Calculated properties

formula, symmetry, theory, calculated E_gap [eV]
Ce2SnO6, P-3m1, r²SCAN0, 4.0